Crystal, Space group, System, Method, "Electron conductivity effective mass m*c (n = 10²⁰ cm⁻³, T = 900 K) [m0]", "n-type PF_max (900 K, τ = 10 fs) [μW/(cm K²)]", Doping-optimised n-type power factor along the most favourable axis at 900 K for a 10 fs scattering time [μW/(cm K²)], "Hole conductivity effective mass m*c (p = 10²⁰ cm⁻³, T = 900 K) [m0]", Peak thermoelectric power factor (PF) for holes at 900 K with a constant relaxation time of 10 fs [μW/(cm K²)], "(S²σ)_max for hole doping along the highest-PF axis (CRTA, τ = 10 fs, T = 900 K) [μW/(cm K²)]"
orthorhombic SrCaSi, "Pnma, no. 62", "temperature: 900, doping: 20", r²SCAN with spin-orbit coupling, 0.47, 36.4, 45.8, 1.66, 32.8, 60.2